DFT results

## La₃MnGaSe₇ in P6₃, hexagonal, neutral interstitial He atom, 24 atoms per supercell, pure elements as reference
DFT (PBEsol) results
remark: not the ground state
formation energy E_f: 0.78 eV

## AsSeCl in C2/m, monoclinic, neutral Cl-on-Se antisite, 36 atoms per supercell, pure elements as reference
optB88-vdW results
remark: doubtful: it includes the strain energy of another functional's geometry
formation energy E_f: 0.26 eV

## LaCoC in P42/mmc, neutral Co vacancy, 24-atom cell, from the pure elements
DFT (r2SCAN) results
formation energy E_f: 1.86 eV

## FeCoPdNi in P4mm, tetragonal, neutral Ni-site vacancy, 32 atoms per supercell, pure elements as reference
DFT (r2SCAN) results
remark: doubtful: it includes the strain energy of another functional's geometry
formation energy E_f: 1.51 eV

## ordered ZnS₀.₂Se₀.₄Te₀.₄ in Cm, monoclinic, neutral interstitial Te, 30 atoms per supercell, pure elements as reference
SevenNet-0 (machine-learned potential) results
formation energy E_f: 1.89 eV

## La3PSe2 in P-3m1, neutral N interstitial, 24-atom cell, from the pure elements
DFT (PBEsol) results
remark: doubtful
formation energy E_f: -0.68 eV

## AmCl₃ (americium(III) chloride) in P6₃/m, hexagonal, neutral Am-site vacancy, Cl-rich environment, 24 atoms per supercell
hybrid DFT (HSE06) results
remark: doubtful: it includes the strain energy of another functional's geometry
formation energy E_f: 4.09 eV

## YNi3AlB in P6/mmm, neutral Y vacancy (next to 6 Al, 12 Ni and 2 Y), 36-atom cell, from the pure elements
DFT (LDA) results
remark: doubtful: it includes the strain energy of another functional's geometry
formation energy E_f: 1.89 eV

## Sc₂IrPt in Cmmm, orthorhombic, neutral interstitial H atom, 32 atoms per supercell, pure elements as reference
PET-OMAD-S (machine-learned potential) results
formation energy E_f: -0.23 eV

## Hf₄NbC₄ in I4/m, tetragonal, neutral interstitial Ne atom, 36 atoms per supercell, pure elements as reference
r²SCAN+D3(BJ)-ATM results
remark: doubtful: it includes the strain energy of another functional's geometry
formation energy E_f: 3.85 eV

## ordered W₀.₂₅Mo₀.₇₅S₀.₇₅Te₁.₂₅ in Pm, monoclinic, neutral S-site vacancy (site 2 of 3), 24 atoms per supercell, pure elements as reference
rev-vdW-DF2 results
remark: doubtful: it includes the strain energy of another functional's geometry
formation energy E_f: 3.64 eV

## ilmenite-type cadmium metastannate, neutral Cd-on-Sn antisite, 40 atoms per supercell, pure elements as reference
MACE-MPA-0 (machine-learned potential) results
formation energy E_f: 4.32 eV

## LaLuO₃ (lanthanum lutetium oxide) in P6₃/mmc, hexagonal, neutral O-site vacancy (4-fold site), 30 atoms per supercell, pure elements as reference
MACE-MPA-0 (machine-learned potential) results
formation energy E_f: 4.90 eV

## In₅Ga₂P₄As₃ in Cm, monoclinic, neutral In-site vacancy (site 2 of 5), 42 atoms per supercell, pure elements as reference
SevenNet-l3i5 (machine-learned potential) results
formation energy E_f: 2.23 eV

## ordered NiSe₀.₅S₁.₅, neutral Ni-site vacancy (next to 6 S) in a sheet, 36 atoms per supercell, pure elements as reference
MACE-MPA-0 (machine-learned potential) results
formation energy E_f: 2.47 eV

## Rb₅Hg₁₉ in I4/m, tetragonal, neutral Rb-site vacancy (17-fold site), Rb-rich environment, 24 atoms per supercell
PET-OMat-S (machine-learned potential) results
formation energy E_f: 1.13 eV